Crystal & Case & Theory & Remark & Hf 5d share of the extra electron's orbital in the relaxed anion [%] & Share of the extra electron's orbital in the relaxed anion that lies outside the free atoms' occupied shells [%] & Root-mean-square radius of the extra electron's orbital in the relaxed anion [Å] \\
\hline
gaseous HfMe & name: methylhafnium & ωB97M-V//ωB97X-D3(BJ) & more diffuse functions might bind the anion more; the ion is at best metastable & 88 & 11 & 1.9 \\